First-principles data

[DFT-PBEsol] GeSiS2Se2 (C2, monoclinic): hole mass (harmonic mean over directions) = 1.061 m_e, shear modulus (Hill average) = 14.84 GPa, Young's modulus (Hill average) = 36.39 GPa, Poisson's ratio (Hill average) = 0.226, longitudinal speed of sound in a polycrystal = 3.383 km/s
[mBEEF] Ba4Se3Te (I4/mmm): hole mass (harmonic mean over directions) = 0.558 m_e
[DFT-r2SCAN] Sr2ZnI6 (C2/m): hole mass (harmonic mean over directions) = 1.326 m_e
[DFT (LDA)] Cu2Bi2O2SSe (P4mm, tetragonal): hole mass (harmonic mean over directions) = 0.556 m_e
[DFT-PBEsol] Zn3HgW2O8 (P1, triclinic): hole mass (harmonic mean over directions) = 0.516 m_e, shear modulus (Hill average) = 36.82 GPa, Young's modulus (Hill average) = 95.91 GPa, highest zone-centre vibration of the computed cell = 892.9 cm⁻¹, Poisson's ratio (Hill average) = 0.302, longitudinal speed of sound in a polycrystal = 4.118 km/s
[MS1] Pb3S2Se (Immm, orthorhombic) (remark: doubtful): hole mass (harmonic mean over directions) = 0.131 m_e
[DFT-PBEsol] SrLa2S2F4 (I4/mmm, tetragonal): hole mass (harmonic mean over directions) = 0.626 m_e, shear modulus (Hill average) = 46.85 GPa, Young's modulus (Hill average) = 120.3 GPa, elastic constant C11 = 157.1 GPa, elastic constant C12 = 58.52 GPa
[r²SCAN-L] KHfO3 (C2/m) (remark: doubtful): hole mass (harmonic mean over directions) = 4.063 m_e
[EV93] Ge4SSeTe2 (R3m, rhombohedral): hole mass (harmonic mean over directions) = 0.369 m_e
[DFT-r2SCAN] As2STeSe (P2/m, monoclinic) (remark: doubtful): hole mass (harmonic mean over directions) = 0.380 m_e
[optB86b-vdW] KGeO6I (P312, trigonal) (remark: doubtful): hole mass (harmonic mean over directions) = 5.320 m_e
[TASK] AgBO2 (C2/m, monoclinic): hole mass (harmonic mean over directions) = 2.123 m_e
[r²SCAN+rVV10] AuTlI3Br (Cc, monoclinic) (remark: doubtful): hole mass (harmonic mean over directions) = 1.228 m_e
[DFT-r2SCAN] Fr2AgBiBr5Cl (I4mm, tetragonal) (remark: doubtful): hole mass (harmonic mean over directions) = 0.404 m_e
[vdW-DF2] Li3LuAs2 (P-3m1, trigonal): hole mass (harmonic mean over directions) = 0.266 m_e
[LAK] Nb2VMn3Al6 (Imm2) (remark: doubtful): hole mass (harmonic mean over directions) = 0.504 m_e